Simulation summary

## Au2 Ca3 Sb4 Zn2 [P-3m1, #164], -1.2% isotropic strain within the (0001) plane
PET-MAD-S 1.6 (machine-learned potential) results
average volume per atom: 25.5 Å³ per atom

## Co3 Mo4 Ni1 Rh8 [Cm, #8]
HSE results
remark: doubtful
average volume per atom: 13.4 Å³ per atom